Simulation summary

Crystal  Space group  Case  Theory  Remark  Result
amorphous In-Ga-Zn oxide (In:Ga:Zn = 2:2:1)  -  H atom (of a hydroxyl; nearest O at 0.992 and 1.65 Å; its O has In at 2.17 Å (which has 5 O), In at 2.30 Å (6 O), In at 2.52 Å (6 O)) at interstitial H (charge -1; as a hydroxyl; nearest metals In at 2.6 Å, Ga at 2.7 Å, In at 2.8 Å, In at 2.9 Å and In at 2.9 Å)  HSE06 on r2SCAN geometries  such values missed their lab check, which had only other elements; a learned potential made the glass; the structure isn't a minimum in HSE06; metals trap two of the electrons, and in HSE06 such forms are almost never as stable as charge +1; includes a lasting rearrangement of the glass  ²H quadrupole coupling constant C_Q 0.208 MHz; electric-field-gradient (EFG) asymmetry η 0.04
clean Mo(110)  -  reaction [C4H9S]* + TaCl5 → Cl* + [C4H9S]TaCl4 at a full inhibitor layer of butanethiol (bound by BuSH → C4H9S* + ½ H2; 5.9 per nm²), simulation cell cross-section 1.54 nm²  optB88-vdW//r2SCAN+rVV10  not checked against measurements; the separated products may be too high  reaction energy from the separated reactants to the separated products 1.11 eV
the reaction C2H5* → CH3CH* + H* on Si-terminated NiSi2(111)  -  -  r2SCAN+rVV10//rev-vdW-DF2  the same calculation in rev-vdW-DF2 missed its lab check  activation energy from the adsorbed reactant 1.91 eV
cubic titanium(III) nitride  Fm-3m, No. 225  vacancy-mediated Ag diffusion, N sublattice, paired with V_N, rich limits at the elemental references or the onset of spontaneous vacancy formation, other compounds not considered  DFT (r2SCAN)  this method missed its lab check; diffusion in real samples may be far faster  activation energy of diffusion with equilibrium vacancies, Ti-rich 3.54 eV; activation energy of diffusion with equilibrium vacancies, N-rich 5.76 eV
IrSi  Pnma  interstitial Ir  DFT-PBEsol  the same calculation in r2SCAN missed its lab check on diffusion in compounds; the perfect crystal would probably distort at 0 K; the crystal distorts easily, so it may depend on the cell  migration energy along the b axis 1.78 eV
amorphous Al₂O₃ with 7.2 OH per 100 Å² of surface  -  reaction [C4H12NSi]* + Mo(C6H6)2 → [C4H12NSi]Mo(C6H6)* + C6H6 at a full inhibitor layer of bis(dimethylamino)dimethylsilane (bound by SiMe2(NMe2)2 + H* → SiC4H12N* + C2H7N; 1.8 per nm²), surface cell area 1.11 nm², p = 10 Pa  transition-state theory on optB88-vdW//r2SCAN+rVV10  not checked against measurements; a structure isn't fully relaxed; from a constrained structure, not a true saddle; one patch of a glass that a learned potential made; the slab has a lower form; the true top may be higher; with estimated vibrations  lg(r_net / s⁻¹) per site, competing pathways excluded, T = 150 °C -17.3; lg(r_net / s⁻¹) per site, competing pathways excluded, T = 250 °C -13.8; lg(r_net / s⁻¹) per site, competing pathways excluded, T = 350 °C -11.4
cubic carbon  Fd-3m, No. 227  [221] tensile deformation with full transverse and shear relaxation  DFT-PBEsol  not checked against measurements  ε_eng at peak tensile stress 13.9 %
the (30-34)[1-210] symmetric tilt grain boundary in hcp Re  -  -  PBEsol + Landauer transport  the same calculation in r2SCAN missed its lab check; may depend on the cell's size  RA product 1.07 fΩ m²; mean reflection coefficient for electrons 57.9 %; G/A (Landauer) 0.5414 ×10¹⁵ S/m²
Si(nPr)Cl3 adsorbed on bare θ-TaN(0001), ending in Ta  -  molecular adsorption, coverage 1.12 nm⁻²  r2SCAN+rVV10  the surface is metastable, as it has a lower form; at best metastable, as a reacted form is lower in r2SCAN+rVV10  E_def,surf 0.09 eV; adsorbate preparation energy 0.08 eV; interaction energy between the deformed adsorbate and the deformed surface -1.13 eV; dispersion component of the adsorption energy from the nonlocal correlation functional -0.65 eV
clean Ru(0001)  -  tricarbonyl(trimethylenemethane)ruthenium adsorbed on a full inhibitor layer of N,N-dimethylaniline (bound by PhNMe2 → C8H10N* + ½ H2; 1.9 per nm²), simulation cell cross-section 1.57 nm²  optB88-vdW//r2SCAN+rVV10  not checked against measurements  energy of molecular adsorption, with negative values meaning bound -0.68 eV
gas-phase reaction SbMe2(SiMe3) → SbMe2 + SiMe3  -  -  PBE0-D3(BJ)  -  DH_298 (bond dissociation enthalpy) 246.1 kJ mol⁻¹; ΔS(298 K, 1 bar) for the reaction 167 J/(mol K)
hydroxylated monoclinic HfO2(-111), with 2.3 terminal OH and 2.3 bridging OH per nm²  -  O atom (in HMoO3; bonded to H and Mo) of the adsorbed product of the step O-MoO2Cl* + H2O → O-MoO2(OH)* + HCl (earlier: MoO2Cl2 binds at O-H and loses Cl as HCl), coverage 0.76 per nm²  HSE06 ΔSCF on r2SCAN+rVV10 geometries  its lab check passed, but had no case like this; the product may have lower forms  O 1s binding energy (referenced to the vacuum level of the adsorbate-free surface, calibrated to one measured line) 537.52 eV; oxygen 1s core-electron binding energy shift (ΔCEBE) from the same level in the substrate 2.32 eV
H-terminated Si(111) (one H per surface Si atom)  -  etch step (*Si)3Si• + CF3I(g) → (*Si)3SiI + CF3(g) (the dangling bond taking I from CF3I), supercell cross-section 1.15 nm²  r2SCAN+rVV10  its k-points omit Γ, so the gap may be too wide  highest occupied orbital energy of the initial slab on the absolute vacuum scale -5.06 eV; energy of the lowest unoccupied state of the initial slab, referenced to vacuum -3.96 eV; highest occupied orbital energy ε_HOMO of the slab relative to E_vac (post-step, any volatile product removed) -5.22 eV
tetragonal titanium monoaluminide  P4/mmm, No. 123  F at a vacancy trap on the Ti sublattice  PBEsol on rescaled r2SCAN geometries  not checked against measurements; run without spin, though r2SCAN would give the crystal moments  common logarithm of the vacancy content per matrix atom that puts half of the F in F–vacancy complexes at 100 °C -16.6; common logarithm of the vacancy content per matrix atom that puts half of the F in F–vacancy complexes at 400 °C -9.7; common logarithm of the vacancy content per matrix atom that puts half of the F in F–vacancy complexes at 800 °C -6.5
low-density a-InGaZnO₄ model with ρ = 5.53 g·cm⁻³  -  Ga atom (bonded to 5 O; 2.67 Å from the defect) at interstitial H (charge -1; as H on metal; nearest metals Zn at 1.7 Å, Zn at 1.9 Å, Zn at 2.1 Å, Ga at 2.7 Å and Zn at 2.7 Å)  DFT (r2SCAN)  such values missed their lab check; a learned potential made the glass; usually not the lowest form at this charge  C_Q (e²qQ/h) of ⁷¹Ga -7.8 MHz; electric-field-gradient (EFG) asymmetry η 0.83
Al₂O₃/Al₀.₂₅Ga₀.₇₅N(0001)  -  O atom (bonded to 3 Al at 1.71 to 1.87 Å; 2.7 Å from the defect's centre; 5.2 Å into the amorphous Al2O3 from the interface at the Ga face (0001) of Al0.25Ga0.75N) at an O vacancy (charge +1; spin moment 1 μB; 3.2 Å into the amorphous Al2O3 from the interface at the N face (000-1) of Al0.25Ga0.75N) in a stack  HSE06 ΔSCF  atoms' shifts narrowly missed their lab check; one small model of the interface; the glass has partly ordered; the mean of any spin-split line  O 1s BE shift vs. the same atom without the defect 0.69 eV